DFT results

Formula & Symmetry & Case & Functional & Remark & Result \\
\hline
the aqueous cleavage of the Si-Si bond of Si(SiH3)(PH2)(OH)-SiH3 (a cluster model of silicon with phosphorus) by HF & - & 3 further explicit waters, etchant at 1 mol/L, associative path & ωB97M-V/SMD//B3LYP-D4 & this method missed its lab check; the change with temperature is unreliable & Gibbs energy barrier at 80 °C (largest rise from the reactants or any minimum reached first) 102.9 kJ/mol; log10 of the Eyring rate per bond in s⁻¹ (80 °C, 1 mol/L of etchant) -2.3 \\
gas-phase ion-pair formation e⁻ + PtMe(cod) → PtMe⁻ + cod⁺ + e⁻ & - & cod: 1,5-cyclooctadiene & B2GP-PLYP-D3(BJ)//ωB97X-D3(BJ) & not checked against measurements & thermochemical threshold energy at 0 K 9.32 eV \\
N on S's site beside a vacancy of S in the same plane in free-standing monolayer 2H-MoS2 & - & - & r²SCAN+rVV10 & not checked against measurements & formation energy when neutral (from N2 gas and α-S) 4.75 eV \\
TiP$_{2}$ & #62 & - & rev-vdW-DF2 & not checked against measurements & harmonic enthalpy of formation at 298 K (from solid Ti and black phosphorus) -0.881 eV/atom \\
H2 adsorbed on chlorinated monoclinic HfO2(-111), with 2.3 terminal Cl and 6.9 bridging Cl per nm² & - & coverage 0.76 per nm², intact & r²SCAN+rVV10 & - & deformation energy of the surface 0.00 eV; deformation energy of the adsorbate 0.00 eV; interaction energy of the deformed adsorbate and surface -0.06 eV; nonlocal dispersion term of the adsorption energy -0.04 eV; zero-point energy change on adsorption 0.05 eV; highest harmonic wavenumber of the adsorbate 4391 cm-1 \\
vapor-phase conversion of Ni(CO)$_{3}$ into NiH$_{2}$(CO)$_{3}$ via H$_{2}$ oxidative addition & - & - & transition-state theory with Eckart tunneling on PBE0-D3(BJ)//ωB97X-D3(BJ) & the same calculation in ωB97M-V missed its lab check on rates; may be far slower at low pressure & log10 of the rate constant in cm³ molecule⁻¹ s⁻¹ (100 °C, high-pressure limit) -32.2; log10 of the rate constant in cm³ molecule⁻¹ s⁻¹ (200 °C, high-pressure limit) -27.9; log10 of the rate constant in cm³ molecule⁻¹ s⁻¹ (300 °C, high-pressure limit) -25.0; log10 of the rate constant in cm³ molecule⁻¹ s⁻¹ (400 °C, high-pressure limit) -23.0 \\
gas-phase reaction LaCl2(NHtBu) → LaCl2 + NHtBu & - & - & a collision-limit estimate on CCSD(T)//PBE0-D3(BJ) & not checked against measurements & log10 of an upper bound on the high-pressure rate constant in s⁻¹ (200 °C) -24.6; log10 of an upper bound on the high-pressure rate constant in s⁻¹ (300 °C) -16.9; log10 of an upper bound on the high-pressure rate constant in s⁻¹ (400 °C) -11.5 \\
gaseous GaH2Cl & - & name: chlorodihydridogallium & PBE0-D3(BJ)//ωB97X-D3(BJ) & - & vertical ionization energy 10.76 eV \\
B4 Al$_{0.67}$Sc$_{0.33}$N with 2.08% As occupancy of the anion site & - & stress-free, one quasi-random Al32Sc16N47As cell & DFT-r2SCAN & not checked against measurements & lattice constant a 3.284 Å; lattice constant c 5.026 Å \\
gas-phase reaction SnMe2(OMe)2 → SnMe2(OMe) + OMe & - & - & CCSD(T)//PBE0-D3(BJ) & not checked against measurements & bond dissociation enthalpy at 298 K 346.7 kJ/mol \\
unsupported 6-cation-layer Hf$_{0.5}$Zr$_{0.5}$O$_{2}$ (100) slab cleaved from the monoclinic P21/c phase & - & Hf and Zr in alternate planes, with 2 NH3 taken up on each face per 27 Å² cell & LDA on r²SCAN+rVV10 geometries & not checked against measurements; sensitive to the arrangement of H & magnitude of the difference between its faces' vacuum levels 0.01 eV \\
amorphous InGaZnO$_{4}$ (a-InGaZnO$_{4}$) & - & O atom (bonded to 1 In, 1 Ga and 1 Zn; to 1 In, 2 Ga and 1 Zn without the defect; 1.81 Å from the defect) at interstitial H (charge +1; as a hydroxyl; nearest metals Zn at 2.2 Å, Zn at 2.4 Å, In at 2.5 Å, Ga at 2.7 Å and Ga at 2.8 Å) & DFT-r2SCAN & not checked against measurements; a learned potential made the glass; without the cell's charged background, about 0.2 eV higher per unit of positive charge; with the core hole its sign may differ & initial-state O 1s binding-energy shift (relative to its element's mean in the defect-free film) -0.12 eV; initial-state O 1s binding-energy shift (relative to the same atom without the defect) -0.31 eV \\
GaP & - & titanium dopant on a gallium site (TiGa), charge +1, no free-carrier scattering, 1e20 defects/cm³ & HSE06 (partly with r²SCAN force constants) + T-matrix and Boltzmann transport & the same calculation in r2SCAN missed its lab check on dopants that give free carriers; the defect's scattering is probably a little low; from a small supercell, whose images affect the defect strongly & lattice thermal conductivity at 300 K (with only the defect's force-constant change) 52.4 W/(m K) \\
clean Si(001)-(2×1) with a top layer of Ge & - & reaction Ga (second layer) + Ge (top layer) → Ga (top layer) + Ge (second layer) (direct exchange between the top two layers; the two bonded atoms swap places directly, with no adatom or vacancy to help), 2.36 nm² cell & r²SCAN+rVV10 & not checked against measurements & activation barrier (from an intermediate) 1.04 eV; reverse barrier 1.44 eV \\
aqueous cleavage of the Si-N bond of Si(NH2)2-NH in the ring Si(NH2)2NH(SiH2NH) (a cluster model of silicon nitride) by HF with H3O⁺ & - & 3 further explicit waters, etchant at 1 mol/L, its parts already together, associative path & ωB97M-V/C-PCM//B3LYP-D4 & this method missed its lab check; ωB97M-V's Si-N barriers are far below those from measured etch rates & Gibbs energy barrier at 25 °C (largest rise from the reactants or any minimum reached first) 17.6 kJ/mol; log10 of the Eyring rate per bond in s⁻¹ (25 °C, 1 mol/L of preassociated etchant) 9.7 \\
periodic bulk crystal of ZrF$_{4}$ & C2/c & etch reaction ZrF4(s) + 4 H2(g) → ZrH4(g) + 4 HF(g) & RPBE//r²SCAN+rVV10 & only r2SCAN+rVV10 has a lab check's verdict & overall reaction energy per atom removed 9.50 eV \\
amorphous In-Ga-Zn oxide (In:Ga:Zn = 2:1:1) & - & In atom (with a share of the trapped electrons; neighbours O at 2.07, 2.10 and 2.11 Å; nearest metal In at 2.86 Å; 4.0 Å from the defect) at an O vacancy holding one H (charge -1; as H on metal; the missing O was bonded to 1 In and 2 Ga; nearest metals Ga at 1.9 Å, In at 2.0 Å, Ga at 2.7 Å, Zn at 3.1 Å and Zn at 3.3 Å) & DFT-r2SCAN & such values missed their lab check, which had only other elements; a learned potential made the glass; it may ionize in a larger cell; metals trap two of the electrons, and in HSE06 such forms are almost never as stable as charge +1 & quadrupole coupling C_Q of ¹¹⁵In 211 MHz; field-gradient asymmetry η 0.74 \\
AlN (wurtzite), In content 8.33% of cation sites & - & (0001) film at +2% biaxial strain, one quasi-random Al44In4N48 cell, single domain & DFT-r2SCAN & not checked against measurements & piezoelectric constant e33 1.77 C/m²; piezoelectric constant e31 -0.46 C/m²; piezoelectric constant e15 -0.19 C/m²; piezoelectric constant e31,f of a clamped film -1.02 C/m² \\
otherwise hydrogen-covered silicon (001)-(2×1) surface & - & reaction SiHCl3(g) → SiCl3* + H* (dissociative adsorption; SiCl3 goes to the Si atom and H to the Ge atom) at the two atoms of one dimer (bare Si and bare Ge), 2.36 nm² cell & ωB97M-V//r²SCAN+rVV10 & r2SCAN+rVV10 missed its lab check on barriers & activation barrier (from the adsorbed state) 0.79 eV; transition-state energy (relative to the separated reactants) 0.26 eV; reverse barrier 2.61 eV; overall barrier (largest rise from any state to a later one) 0.79 eV \\
bixbyite Dy$_{2}$O$_{3}$ & - & tungsten interstitial ($\mathrm{W_{i}}$), with the pure elements as reservoirs & DFT-HSE06 & a lower state may be missing; an unsure finite-size correction; a hybrid suits this metal reservoir poorly; the guest's 4f shell is frozen; not checked against measurements & formation energy with Fermi level at valence band top (charge +6) -9.16 eV \\
P substituting for Al at the coincidence interface of Al-terminated θ-CuAl2(001) with TiN(001) & - & one solute atom per 0.72 nm², matched at 1:4 surface cells, rotated by 0°, TiN strained by 0.3% and 0.3% & DFT-PBEsol & not checked against measurements; an idealized interface, with no sites tried inside the TiN; the solute relaxes over 1 Å off that site & segregation energy from a substitutional site in bulk CuAl2 (negative if bound) (most stable site) -0.17 eV \\
substitutional N at the O site in a-InGaZnO with In:Ga:Zn = 2:1:2 & - & at an O site originally bonded to Zn at 1.96 Å, In at 2.10 Å, In at 2.18 Å, In at 2.33 Å, Fermi level at the conduction band minimum, against ½N2 and ½O2 & DFT-HSE06 & a learned potential made the glass; not checked against measurements, and a related check on crystals missed; a single hole may be bound too weakly; one site in one model; may include the glass's own relaxation & formation energy (charge 0) 4.75 eV \\
aqueous conversion of [Mn(NH3)2(OH)(H2O)2]⁺ (trigonal bipyramidal, sextet) to [Mn(NH3)2(OH)(H2O)]⁺ (tetrahedral, sextet) & - & balanced by liquid water & PBE0-D3(BJ)/SMD//B3LYP-D4 with no outer waters & not checked against measurements & standard Gibbs energy change at 25 °C -7.0 kJ/mol \\
amorphous In-Ga oxide (In:Ga = 3:1) & - & 12 O atoms (those within 4 Å of the defect) at an O vacancy (charge +2; the missing O was bonded to 3 In; nearest metals In at 2.2 Å, In at 2.3 Å, In at 2.3 Å, In at 3.6 Å and In at 3.6 Å) & DFT-r2SCAN & not checked against measurements; a learned potential made the glass; without the cell's charged background, about 0.2 eV higher per unit of positive charge & mean initial-state O 1s binding-energy shift (relative to the same atoms without the defect) 0.28 eV \\